Calculated properties

1. ScIn2AlGaN5 in Cm: DFT-HSE06 average volume per atom 13.3 Å3/atom